crystal  functional  remark  result
one H2 molecule on free-standing graphene with a six-atom hole (one ring) whose 6 rim atoms each carry one H  transition-state theory on RPBE-D3(0) on r²SCAN+rVV10 geometries  not checked against measurements; rough, by a factor of ten or more; no tunnelling  log10 of the through-sheet barrier-crossing rate (s⁻¹ per pore, from the gas phase at 1 bar, 25 °C) -4.0; log10 of the through-sheet barrier-crossing rate (s⁻¹ per pore, from the gas phase at 1 bar, 400 °C) 2.1
one Br atom on free-standing graphene with a six-atom hole (one ring) whose 6 rim atoms are replaced by N  transition-state theory on rev-vdW-DF2 on r²SCAN+rVV10 geometries  not checked against measurements; may not be converged; the atom probably desorbs more easily than it passes; rough, by a factor of ten or more; no tunnelling  lg(k$_{cross}$/s⁻¹) for the barrier through the sheet (from the landing site, 25 °C) 3.1; lg(k$_{cross}$/s⁻¹) for the barrier through the sheet (from the landing site, 400 °C) 8.1
atomic helium (one atom) on freestanding 1L 1H-MoS$_2$ with one vacancy in the top S sublayer  transition-state theory on r²SCAN+rVV10  not checked against measurements; rough, by a factor of ten or more; no tunnelling  log10 of the through-sheet barrier-crossing rate (s⁻¹ per pore, from the gas phase at 1 bar, 25 °C) -82.0; log10(A/s⁻¹) for barrier crossing through the sheet, per pore, from the gas at 1 bar and 25 °C 5.5; log10 of the through-sheet barrier-crossing rate (s⁻¹ per pore, from the gas phase at 1 bar, 400 °C) -32.6; log10(A/s⁻¹) for barrier crossing through the sheet, per pore, from the gas at 1 bar and 400 °C 6.1
one F atom on ML h-BN (freestanding, no defects)  transition-state theory on rev-vdW-DF2 on r²SCAN+rVV10 geometries  not checked against measurements; bonds of the sheet break open; the atom probably desorbs more easily than it passes; rough, by a factor of ten or more; no tunnelling  lg(k$_{cross}$/s⁻¹) for the barrier through the sheet (from the landing site, 25 °C) -80.7; lg(k$_{cross}$/s⁻¹) for the barrier through the sheet (from the landing site, 400 °C) -28.8